DFT results

Pt (111), bare, trimethoxy(propyl)silane adsorbed, cell footprint 1.07 nm²
functional: transition-state theory on r2SCAN+rVV10
remark: its electronic state is in doubt
Arrhenius activation energy of molecular desorption at 250 °C: 1.43 eV
log10 of the prefactor of molecular desorption in s⁻¹ at 250 °C: 19.7
log10(k_des/s⁻¹) for molecular desorption at 150 °C: 2.7
log10(k_des/s⁻¹) for molecular desorption at 250 °C: 6.0
log10(k_des/s⁻¹) for molecular desorption at 350 °C: 8.2
log10(k_des/s⁻¹) for molecular desorption at 450 °C: 9.7